First-principles data

PBEsol run on Hf₂ZrGa₃Al₆ [No. 69], under biaxial strain of +1.6% in the (001) plane, other dimensions fixed finished: density of states within about 0.4 eV of the Fermi level = 0.315 states/eV per atom, energy relative to the unstrained cell = 7.899 meV/atom, mean in-plane stress, positive in tension = 4.442 GPa
r²SCAN run on W2Co6Al3Cu [I4mm] finished: density of states within about 0.4 eV of the Fermi level = 0.648 states/eV per atom, shear modulus (Hill average) = 129.9 GPa, Young's modulus (Hill average) = 328.5 GPa, highest zone-centre vibration of the computed cell = 430.4 cm⁻¹, Poisson's ratio (Hill average) = 0.264, longitudinal speed of sound in a polycrystal = 6.289 km/s